First-principles data

ThRh3 in Pm-3m | anisotropic Eliashberg theory in PBEsol | T_c obtained by solving the anisotropic Eliashberg equations 0.0 K
YZn2 in Imma | anisotropic Eliashberg theory in PBEsol | T_c obtained by solving the anisotropic Eliashberg equations 0.5 K